DFT results

[PET-OMAD-S (machine-learned potential)] Cu3AsS4 (P-43m, cubic) (remark: without LO-TO splitting): maximum zone-center phonon frequency (no LO-TO splitting) = 317 cm-1
[HSE06+D3(BJ)] ordered SeIBr0.75Cl0.25 (P1, triclinic): electron band mass = 1.17 m_e
[HSE06] ordered GaAs0.25P0.5Sb0.25 (I-4, tetragonal): calculated band gap = 1.46 eV
[RPA@r2SCAN] NaKTe (F-43m): ΔE_f = -1.13 eV/atom